Simulation summary

The fluorine–fluorine complex (F_i–F_i) in 4H-SiC in P6_3mc, no. 186 (4H polytype, charge -1, spin 1/2, about Cs symmetry, nucleus: C with 4 Si at 1.85 to 1.89 Å, 2.7 Å from the atom with the most spin) was studied in HSE06 hybrid DFT (remark: this charge is never the stable one), where its smallest-magnitude principal component of the carbon-13 HFC tensor equals 7.52 MHz, its A(¹³C) principal value (second largest in magnitude) equals 7.74 MHz, its largest-magnitude principal value of the ¹³C hyperfine tensor equals 13.0 MHz and its part of the ¹³C hyperfine constant a_iso due to core-electron spin polarization equals -1.08 MHz.
Within DFT-LDA, perovskite CaTiO3 with 1 Ti replaced by Si in a supercell of 8 formula units (P-1 phase, no external stress, a ≤ b ≤ c in pseudocubic notation) (remark: the same calculation in PBEsol on the r2SCAN+rVV10 structure missed its lab check) is found to have an optical relative permittivity parallel to a of 6.01, an ε_∞ (E ∥ b) of 6.00 and an electronic (ion-clamped) permittivity along c of 6.00.
OsS(g) + e⁻ → Os⁻(g) + S(g) was studied in B2GP-PLYP-D3(BJ)//ωB97X-D3(BJ) (remark: not checked against measurements; includes a large, rough spin-orbit shift), where its 0 K thermochemical threshold energy equals 3.22 eV.
Within r2SCAN+rVV10, a surface Ru atom (bonded to 9 Ru, and to N of the adsorbate; 0.1 Å above the adsorbate-free surface's top heavy atom; one of 3 alike) beside reacted W(NtBu)2(NMe2)2 (split into C10H24N3W (on Ru) and C2H6N (on Ru)) on adsorbate-free Ru(0001) (θ = 0.63 nm⁻²) (remark: other products may be lower) is found to have a length of the shortest ruthenium–ruthenium bond of 2.64 angstrom, a maximum bond distance r_max(Ru–Ru) of 2.89 angstrom and a bond length between surface Ru and adsorbate N of 2.09 angstrom.
Be/Hf co-substituted wurtzite AlN with cation-site fractions of 16.7% Be and 16.7% Hf (zero stress, one Al32Be8Hf8N48 special quasirandom structure (SQS)) was studied in DFT-LDA (remark: the same calculation in r2SCAN+rVV10 missed its lab check), where its basal-plane high-frequency permittivity ε_∞,11, 3 ∥ c equals 5.28 and its electronic contribution-only relative permittivity ε_∞,33, 3 ∥ c equals 5.55.
Within r2SCAN+rVV10, K in place of Ba at the 180° domain wall on (100) in tetragonal BaTiO3 (with a and b clamped to SrTiO3, charge -1, defect at (0, 0, 0) of the non-polar parent's cell, one defect per 65 Å² of wall) (remark: not checked against measurements; uncorrected for its images' field, which can attract the wall) is found to have a binding energy of the defect to the domain wall, positive for attraction of 0.000 eV and an absolute domain-to-domain energy difference of the defect of 0.000 eV.
Substitutional osmium on the aluminum site in alpha-Al2O3 (N↑ − N↓ equivalent to 1 μB at q = -2 and 0 μB at q = -3) was studied in r2SCAN meta-GGA (remark: one charge is never the lowest (negative U); the carrier changes its orbital on the way; one vibration describes it poorly; from an extrapolated curve; such barriers missed their lab check, and real ones can be far lower), where its non-radiative electron-capture barrier by Marcus theory, starting from charge state -2 equals 0.29 eV and its E_b (Marcus), hole capture, q = -3 equals 1.11 eV.
Within TASK, V_O plus 2 N replacing 2 neighboring O, near the a-HfO2/a-In2O3 heterointerface (2.4 Å from interface 1 on the amorphous In2O3 side) (remark: one site in one model; the glass itself may hold the carrier; a nearby site is lower; a lower state of another sort isn't counted; includes a wider rearrangement of the stack; the same calculation in HSE06 missed its lab check) is found to have a (+2/0) charge transition level above the VBM of amorphous In2O3 of 0.69 eV.
Ga on Si's site in β-Si3N4 in P63/m was studied in DD-RSH-CAM, where its distance between Ga and its nearest neighbor N in the 0 charge state equals 1.85 angstrom, its distance of the Ga atom from the lattice site, charge 0 equals 0.11 angstrom, its distance between Ga and its nearest neighbor N in the -1 charge state equals 1.88 angstrom and its distance of the Ga atom from the lattice site, charge -1 equals 0.04 angstrom.
An O atom (in Cl2HOZr; bonded to H and Zr; donating an H bond to O) of the adsorbed product of the step O-ZrCl3* + H2O → O-ZrCl2(OH)* + HCl (earlier: ZrCl4 binds at O-H and loses Cl as HCl) on OH-terminated α-cristobalite SiO2(101) bearing 4.9 single Si–OH groups per square nanometer (θ = 0.61 nm⁻²) was studied in HSE06 ΔSCF on r2SCAN+rVV10 geometries (remark: its lab check passed, but had no case like this; the product may have lower forms), where its O 1s BE (vs. E_vac of the adsorbate-free surface, one-point calibration to experiment) equals 536.92 eV and its XPS chemical shift of O 1s from the substrate component equals -1.04 eV.
the gas-phase dissociative electron attachment e⁻ + WO2H(OiPr) → WO2H⁻ + OiPr was studied in B2GP-PLYP-D3(BJ)//ωB97X-D3(BJ) (remark: not checked against measurements; a ground state's spin is unsure), where its 0 K thermochemical threshold energy equals 3.35 eV.
Pentakis(dimethylamido)tantalum adsorbed on a full inhibitor layer of acetic acid (bound by AcOH → C2H3O2* + ½ H2; 6.7 per nm²) on clean copper (111) surface (in-plane cell area 1.48 nm²) was studied in r2SCAN+rVV10 (remark: not checked against measurements), where its molecular adsorption energy, E(surface + molecule) − E(surface) − E(molecule) equals -0.60 eV.
a pair of neutral Cl atoms in vacuum (lowest state found, referenced to the free atoms) was studied in scalar-relativistic ωB97M-V (remark: not checked against measurements), where its potential energy of interaction with the atoms 1 Å apart equals 77.46 eV, its potential energy of interaction with the atoms 1.1 Å apart equals 47.14 eV, its potential energy of interaction with the atoms 1.2 Å apart equals 27.85 eV, its potential energy of interaction with the atoms 1.3 Å apart equals 15.70 eV, its potential energy of interaction with the atoms 1.4 Å apart equals 8.103 eV and its potential energy of interaction with the atoms 1.5 Å apart equals 3.388 eV.
an OH adsorbate on Si-terminated CoSi2(111) bearing 10.8 O atoms nm⁻² (slab cell with a surface area of 1.12 nm²) was studied in rev-vdW-DF2 (remark: this method missed its lab check on clean surfaces; the surface itself rearranges; the layer rearranges into a lower form than its reference; an adsorbed state may be short-lived; the layer has a lower arrangement that the search missed; may include a further rebuilding of the surface), where its ΔE_form (ref. H2O(g) and H2(g)) equals -1.81 eV and its coverage-induced change in adsorption energy from the clean surface (positive if weaker) equals -1.11 eV.
Within RPBE//r2SCAN+rVV10, the etch step *PtF4 + *F → PtF5(g) (the Pt is an adatom, and takes F from the terrace) on Pt(111) with its terrace covered by 8.4 F per nm² (1.07 nm² slab cell) (remark: not checked against measurements; a higher saddle may lie on the way; its electronic state is in doubt; the open-shell product is less sure) is found to have an overall energy barrier, desorption included (largest energy rise from any state to any later state) of 0.80 eV.
An O atom (bonded to 1 In and 2 Zn; to 2 In and 2 Zn without the defect; 3.92 Å from the defect) at interstitial H (charge -1; as a hydroxyl; nearest metals Zn at 2.4 Å, Zn at 2.7 Å, In at 2.7 Å, In at 2.7 Å and In at 2.8 Å) in a-InGaZnO (In:Ga:Zn = 1:3:6) was studied in HSE06 on r2SCAN geometries (remark: such values missed their lab check; a learned potential made the glass; metals trap two of the electrons, and in HSE06 such forms are almost never as stable as charge +1; includes a lasting rearrangement of the glass), where its ¹⁷O NMR quadrupolar coupling parameter C_Q equals 4.52 MHz.